DFT results

CsLiZnO<sub>2</sub> (space group P3m1) by PBEsol => bulk modulus B<sub>0</sub> 70 GPa
Sr<sub>2</sub>AuAs (space group R3m) by PBEsol => bulk modulus B<sub>0</sub> 32 GPa
CsRbLi<sub>2</sub>TiSe<sub>4</sub> (space group P2) by PET-OMAD-S+D3(BJ) (machine-learned potential) => bulk modulus B<sub>0</sub> 23 GPa
Al<sub>3</sub>PTe<sub>2</sub> (space group I4/mmm) by r2SCAN => bulk modulus B<sub>0</sub> 38 GPa